{"compound": "decomposition of adsorbed SiH3N(C(CH3)(NCH(CH3)2))(CH(CH3)2) to adsorbed SiH2N(C(CH3)(NCH(CH3)2))(CH(CH3)2) and an adsorbed hydrogen atom on the silicon-terminated (111) surface of CoSi2", "method": "harmonic transition-state theory on rev-vdW-DF2", "remark": "this method missed its lab check on barriers; a lower, chelated state may have been missed", "log10 k_fwd (s⁻¹) at 200 °C": 7.6, "log10 k_fwd (s⁻¹) at 300 °C": 8.4, "log10 k_fwd (s⁻¹) at 400 °C": 8.9}
{"compound": "additional silicon atom in the amorphous Ti37Al27C36 matrix", "system": "relaxed from the largest voids, mean over sites", "method": "RPBE on r2SCAN geometries", "remark": "not checked against measurements; a learned potential made the glass; an estimate, as the glass settled further at some sites", "solution energy referenced to bulk Si [eV]": 0.24}
{"compound": "diffusion of the O interstitial or interstitialcy along the (0001) twin boundary in WC-type TaN", "method": "DFT-r2SCAN", "remark": "not checked against measurements", "segregation energy of the defect from the TaN lattice interior (negative = trapped at the boundary) [eV]": 0.12}
{"compound": "Pca2_1 HfO2 (011) slab in vacuum (8 cation layers)", "system": "polar axis c, with 3 H2O taken up on each face per 37 Å² cell", "method": "r2SCAN on r2SCAN+rVV10 geometries", "remark": "the same calculation in r2SCAN+rVV10 missed its lab check; includes the effect of the field from its faces' net charge; the bare film is only metastable", "energy of adsorption on the initially bare film, per H2O (negative when energetically favoured) [eV]": -1.453}
{"compound": "HfO2 (polar orthorhombic, No. 29) doped with Al and Nb on 6.25% and 6.25% of the cation sites respectively", "system": "(001) film at 0% biaxial strain, one quasi-random Hf28Al2Nb2O64 cell, uniform polarization reversal with the polar and spacer layers swapping roles", "method": "r2SCAN+rVV10", "average anion displacement relative to the cations [Å]": 0.512, "average effective charge carried by an anion during switching [e]": -1.96}
{"compound": "gas-phase reaction LaCp2(NiPr2) → LaCp2 + NiPr2", "method": "a collision-limit estimate on ωB97M-V//PBE0-D3(BJ)", "remark": "not checked against measurements", "common logarithm of an upper bound on the high-pressure-limit rate constant in s⁻¹ at 200 °C": -18.9, "common logarithm of an upper bound on the high-pressure-limit rate constant in s⁻¹ at 300 °C": -11.9, "common logarithm of an upper bound on the high-pressure-limit rate constant in s⁻¹ at 400 °C": -7.0}
{"compound": "rutile SnO2", "system": "Y incorporated on the Sn sublattice (Y_Sn), charge 0, spin 1/2, about Cs symmetry, nucleus: O with 2 Sn at 2.14 to 2.15 Å and 1 Y at 2.38 Å, with the most spin", "method": "DD-PBE0 on HSE06 geometries", "¹⁷O hyperfine coupling (Axx + Ayy + Azz)/3 [MHz]": -49.2, "A_dip(¹⁷O) (A∥ = A_iso + 2A_dip) [MHz]": -129, "eQV_zz/h at the ¹⁷O nucleus [MHz]": -13.9, "local spin population from Voronoi analysis [electrons]": 0.876}
{"compound": "CHOH adsorbed on Mo(321) with a precoverage of 1.2 C6H6 nm⁻²", "system": "1.67 nm² cell", "method": "r2SCAN+rVV10//rev-vdW-DF2", "remark": "the same calculation in rev-vdW-DF2 missed its lab check on clean surfaces; the clean surface's cell may differ in width", "ΔΔE_ads vs. clean surface (positive = weaker binding) [eV]": 0.01}
{"compound": "solid Cr(C8H10O2)(CO)3 (C8H10O2 has SMILES COc1cccc(OC)c1)", "system": "molecular crystal, space group Pnma, 8 formula units per primitive cell", "method": "rev-vdW-DF2", "remark": "this method missed its lab check on differences between like compounds; the volume may be wrong, to judge by measurements; this functional's sublimation energies depend on the pseudopotentials", "ΔE_sub (static, no vibrations) [kJ/mol]": 124.1, "Δ_subH at 298 K [kJ/mol]": 118.3, "negative of the intermolecular lattice energy [kJ/mol]": 129.3, "conformational energy change from the in-crystal to the relaxed gas-phase geometry [kJ/mol]": -5.2}
{"compound": "amorphous indium gallium oxide with an atomic In:Ga ratio of 1:2", "system": "Ga atom (bonded to 4 O; 3.42 Å from the defect) at an O vacancy (charge +2; the missing O was bonded to 2 In and 1 Ga; nearest metals Ga at 2.0 Å, In at 2.1 Å, In at 2.5 Å, In at 3.0 Å and In at 3.2 Å)", "method": "DFT-r2SCAN", "remark": "not checked against measurements; a learned potential made the glass; without the cell's charged background, about 0.2 eV higher per unit of positive charge; with the core hole its sign may differ", "initial-state Ga 1s binding energy relative to the average for gallium in the defect-free film [eV]": 0.04, "initial-state Ga 1s core-level binding energy shift relative to the same atom in the defect-free structure [eV]": 0.04}
{"compound": "zircon-type HfSiO4", "system": "Gd incorporated on the Hf sublattice (Gd_Hf)", "method": "DFT-HSE06", "remark": "a lower state may be missing; a further charge may be stable; not checked against measurements", "highest stable charge q [e]": 1, "lowest thermodynamically stable charge state [e]": -1}
{"compound": "gas-phase ligand exchange SiH(CH3)3 + Si(CH3)3(N(CH3)2) → SiH(CH3)2(N(CH3)2) + Si(CH3)4", "method": "ωB97X-D3(BJ)", "activation entropy at 298 K and 1 bar relative to the separated reactants on the singlet surface [J/(mol K)]": -228.0, "zero-point vibrational energy contribution to the enthalpy of activation from separated reactants along the singlet path [kJ/mol]": 16.0}